First-principles data

formula; theory; remark; incremental adsorption energy per atom for the last O atoms [eV]; mean E_ad of atomic oxygen [eV]
O/W(110) system after a total O₂ exposure of 1000 L at T = 350 K; PET-MAD (a learned potential); -; -4.42; -4.78
O/Os(0001) system after a total O₂ exposure of 30 L at T = 200 K; PET-MAD (a learned potential); -; -2.24; -2.96
oxygen on Pt(111), after 1000 L of O2 at 300 K; the mean of r2SCAN and BEEF-vdW; a saddle wasn't confirmed; -1.08; -1.07
O adsorbed on monolayer Ru on Pt(111) after exposure to 300 L of O₂ at 600 K; PET-MAD (a learned potential); -; -2.50; -3.41